Computed values

According to PBE0-D3(BJ)//ωB97X-D3(BJ), the gas-phase dissociation InMe2Et → InMe2 + C2H5 (remark: not checked against measurements) has a bond dissociation energy at 0 K of 2.34 eV.
At the transition-state theory with Eckart tunneling on r2SCAN-D4//ωB97X-D3(BJ) level, the gas-phase abstraction Ru(cymene)(chd) + H → Ru(cyclo[CH2CHCHCHCHCH])(cymene) + H2 (chd: 1,3-cyclohexadiene, cymene: p-cymene) (remark: not checked against measurements) shows a base-10 logarithm of the limiting high-pressure rate constant k_∞ in cm³ molecule⁻¹ s⁻¹ at 100 °C of -9.3, a base-10 logarithm of the limiting high-pressure rate constant k_∞ in cm³ molecule⁻¹ s⁻¹ at 200 °C of -9.6, a base-10 logarithm of the limiting high-pressure rate constant k_∞ in cm³ molecule⁻¹ s⁻¹ at 300 °C of -9.7 and a base-10 logarithm of the limiting high-pressure rate constant k_∞ in cm³ molecule⁻¹ s⁻¹ at 400 °C of -9.8.
At the HSE06 on r2SCAN geometries level, an In atom (bonded to 5 O and 1 H; to 6 O without the defect; 2.25 Å from the defect) at an O vacancy holding two H (charge 0; as two H on metals; the missing O was bonded to 3 In and 1 Zn; nearest metals In at 2.0 Å, In at 2.2 Å, In at 2.3 Å, Zn at 3.1 Å and Ga at 3.6 Å) in amorphous In-Ga-Zn-O (In:Ga:Zn = 2:1:1) (remark: such values missed their lab check, which had only other elements; a learned potential made the glass) shows a C_Q(¹¹⁵In) of 148 MHz.
According to a mean-field microkinetic model on rev-vdW-DF2 (worse than guessing on published processes), ABC-type thermal ALD of RhAl on Al/Rh-terminated RhAl(110) (A = [RhCl(PF3)2]2, B = AlI3, C = H2) (doses: 10 Pa for 2 s then 100 Pa for 10 s then 100 Pa for 10 s, with 5 s purges) (remark: this model missed its lab check; growth from the precursor alone may be false; by-products leave only because the model's crowding weakens their binding; self-limited growth; the amount may depend on the film's assumed reach) has a net GPC (Al, 300 °C) of 29 atoms/nm² and a net GPC (Rh, 300 °C) of 29 atoms/nm².
At the DFT (LDA) level, a bilayer of α-In2Se3 (fourfold side up) on α-In2Se3 (fourfold side down) sliding from AbBcA BaCcB to AbBcA CbAaC stacking (at +2% biaxial strain, sites lettered from the bottom, anions in capitals) (remark: not checked against measurements; a change to the β form may be easier than sliding) shows a sliding activation barrier E_a of 29.27 meV per unit cell and a lateral sliding barrier divided by the in-plane cell area of 2.049 meV Å⁻².
According to DFT (r2SCAN), a substitutional N impurity at the O site (NO) in corundum (Al2O3) (charge -1, C2 symmetry, local vibrational mode: the only one) has a KE(defect N)/KE(mode) of 0.75, a mode kinetic energy fraction on Al at 1.82 Å from the defect N atom (higher value of 2 such neighbors) of 0.05, a KE(Al)/KE(mode) for Al at 1.82 Å from defect N (lower ratio of 2 such atoms) of 0.05 and a vibration angle of the defect's N atom with respect to the c-axis of 47 °.
At the r2SCAN with semicore states level, an In atom (bonded to 5 O at 2.05 to 2.22 Å) in amorphous InGaZnO4 (cooled at 270 K/ps) (defect-free, quenched sample 1) (remark: such values missed their lab check, which had only other elements; a learned potential made the glass) shows a C_Q(¹¹⁵In) of -220 MHz.
According to DFT-PBEsol, a 5-atom Ti cluster on bare TiN(111), ending in Ti (lowest-energy structure lying parallel to the surface) (remark: the slab's magnetism may be an artefact) has a minimum intra-cluster Ti-Ti bond length of 2.70 Å, a minimum distance to surface Ti atoms of 2.66 Å, a total Hirshfeld spin moment of the cluster of 1.8 μ_B and a cluster–support adhesion energy, E_adh (gas-phase cluster fixed in the adsorbed geometry as reference, positive for binding) of 15.82 eV.
According to optB88-vdW//rev-vdW-DF2, Cu(111) with adsorbed SiH2I2 (remark: the same calculation in rev-vdW-DF2 missed its lab check on binding energies; an adsorbate has partly split; some starts fell apart, so it may be short-lived) has a harmonic Gibbs free energy of adsorption at 10 Pa and 200 °C of -0.80 eV, a harmonic Gibbs free energy of adsorption at 10 Pa and 300 °C of -0.56 eV and a harmonic Gibbs free energy of adsorption at 10 Pa and 400 °C of -0.31 eV.
At the harmonic transition-state theory on rev-vdW-DF2 level, the reaction CH2CC* + O* → CHCC* + OH* on the Mo(111) surface (remark: this method missed its lab check on barriers) shows a log₁₀(k_1/s⁻¹), forward step, per site with θ = 1 for each adsorbed reactant, T = 200 °C of 0.8, a log₁₀(k_1/s⁻¹), forward step, per site with θ = 1 for each adsorbed reactant, T = 300 °C of 3.0, a log₁₀(k_1/s⁻¹), forward step, per site with θ = 1 for each adsorbed reactant, T = 400 °C of 4.5 and a log10 of the reverse rate constant in s⁻¹ at 300 °C, per site at unit coverages of 7.5.
At the transition-state theory on r2SCAN+rVV10 level, the reaction HfCp(NMe2)3 → C11H22HfN3* + H* (by C-H scission; HfCp(NMe2)3 = (cyclopentadienyl)tris(dimethylamido)hafnium) at a full inhibitor layer of diethyl sulfide (bound by Et2S → C2H5S* + C2H5*; 2.5 per nm²) on clean (0001) surface of ruthenium (cell footprint 1.57 nm², gas pressure set to 10 Pa) (remark: not checked against measurements; an unconfirmed saddle; assumes that the H is carried off; the inhibitors move aside, over an unknown barrier; with estimated vibrations) shows a log10(r_net / s⁻¹) per site at 150 °C, competing reactions neglected of -8.7, a log10(r_net / s⁻¹) per site at 250 °C, competing reactions neglected of -8.4 and a log10(r_net / s⁻¹) per site at 350 °C, competing reactions neglected of -8.1.
According to HSE06 on r2SCAN geometries, an ordered substitutional alloy with In occupying 1/4 of the Ga sites in GaN (P6_3mc) (wurtzite-type, uncharged Ga3InN4 cell in space group P3m1 with full (0001) monolayers of In, [0001] tensile loading with all other stresses relaxed to zero) (remark: not checked against measurements; earlier instabilities weren't tested) has an ideal strength in tension, estimated at the strain where the r2SCAN stress peaks of 33.0 GPa.
At the TASK level, near-interfacial V_O defect containing 2 added Cl atoms, a-Al2O3 on a-InGaZnO4 (distance from interface 1 into the amorphous Al2O3: 0.6 Å) (remark: one site in one model; one charge is only metastable; the glass itself may hold the carrier; the same calculation in HSE06 missed its lab check) shows a Fermi level above the amorphous InGaZnO4 VBM at which charge states +2 and +1 have equal formation energy of -0.16 eV, a Fermi level above the amorphous InGaZnO4 VBM at which charge states +2 and 0 have equal formation energy of -0.29 eV and a Fermi level above the amorphous InGaZnO4 VBM at which charge states +1 and 0 have equal formation energy of -0.42 eV.
At the ωB97M-V//ωB97X-D3(BJ) level, the gas-phase dissociative ionization e⁻ + Co(SiCl3)(CO)4 → Co(SiCl3)(CO)3 + CO⁺ + 2 e⁻ (remark: not checked against measurements; the double hybrid and the other functionals disagree) shows a thermochemical threshold at 0 K of 15.62 eV.
According to optB88-vdW//rev-vdW-DF2, an adlayer of OH on Si-terminated CoSi2(111) (1.12 nm² cell) (remark: not checked against measurements; the surface itself rearranges; may be far too high, as forms that rebuild the surface were set aside) has an E_f per adsorbate at 17.9 nm⁻² (average, referenced to H2O(g) and H2(g)) of -0.84 eV.
At the DFT (r2SCAN) level, an O atom (bonded to 1 In and 3 Zn; 2.94 Å from the defect) at an O vacancy holding one H (charge +1; as H on metal; the missing O was bonded to 2 In and 2 Zn; nearest metals Zn at 1.8 Å, Zn at 2.3 Å, In at 2.5 Å, In at 2.6 Å and Zn at 2.8 Å) in amorphous InZnO_x (In/Zn = 1/3) (remark: such values missed their lab check; a learned potential made the glass) shows a NQCC C_Q for ¹⁷O of -2.38 MHz and an asymmetry η_Q of the quadrupole coupling tensor of 0.77.
According to DD-PBE0 on HSE06 geometries, Mn on Hf's site in monoclinic HfO2 (P21/c) (charge +1, spin 2, about C1 symmetry, nucleus: Mn with 6 O at 1.84 to 2.07 Å, part of the defect and with the most spin) (remark: not checked against measurements; the ground state is unsure) has a nuclear quadrupole coupling constant of ⁵⁵Mn of 11.0 MHz.
At the CCSD(T)//ωB97X-D3(BJ) level, the gas-phase dissociation iPrCpH → C7H9 (SMILES C[CH]C1=CC=CC1) + CH3 (parent molecule: 1-isopropylcyclopentadiene) (remark: not checked against measurements) shows a bond dissociation energy at 0 K of 2.93 eV.
At the RPBE on rescaled r2SCAN geometries level, a freestanding 2.18 nm thick membrane with (111) surface orientation, made of NiSi2 (Fm-3m) (21-atomic-layer slab, Si-terminated on both sides, unrelaxed spacing of 0.78 Å to the subsurface Ni layer) shows a DOS at E_F of 0.324 states/(eV atom).
At the r2SCAN+rVV10 level, one Kr atom in porous organosilica glass (SiCOH) with Me/Si = 2/3 (simulation cell: Si27C18O45H54) (single-cell bottleneck, center-to-nearest-atom distance 2.69 Å in the pristine glass, closest approach 2.78 Å between Kr and H, evaluated at the transition state) (remark: the glass is a bond-switching model) shows a rigid-host harmonic ω_max of the guest of 90 cm-1 and a 2nd highest harmonic frequency of the guest (host atoms fixed) of 30 cm-1.
At the optB88-vdW//rev-vdW-DF2 level, PtSi(011) (axes b < a < c), Si-terminated, with an atomic O adlayer (in-plane cell area 1.58 nm²) (remark: not checked against measurements) shows an average formation energy per adsorbate with respect to O2 gas, 0.6 adsorbates/nm² of -2.75 eV.
According to DFT (r2SCAN), an Au–C defect pair (AuSi–CSi) in Si-I (charge -1, C3v symmetry, local vibrational mode: the only one, 2-fold degenerate) has a KE(defect C)/KE(mode) of 0.79, a mode KE fraction on one Si (1.92 Å from defect C) of 0.07, a mode KE fraction on one Si at 1.93 Å from defect C (higher of 2 values) of 0.07 and a squared amplitude of the normalised mass-weighted eigenvector on a Si atom 1.93 Å from the defect C, smaller of 2 such values of 0.07.
According to rev-vdW-DF2, subsurface N_i in Ir(111) (6 N adatoms per cell (10.3 nm⁻²), the most weakly bound one moved to its preferred subsurface site no deeper than 2.15 Å while the rest remain adsorbed) has a vertical position of N above the clean surface's outermost atoms of -1.24 Å, a shortest N–Ir distance of 1.94 Å, a distance from N to its nearest N neighbor in the adlayer of 3.27 Å and a Bader charge of the nitrogen atom of -0.78 e.
According to DFT (r2SCAN), Si-doped polar orthorhombic (Pca2_1) Hf0.5Zr0.5O2 with Si on 3.12% of the cation sites and uncompensated vacancies on 3.12% of the O sites (stress-free, Zr16Hf15SiO62 SQS supercell, one configuration) (remark: not checked against measurements) has a K_VRH of 194 GPa and a G_VRH of 103 GPa.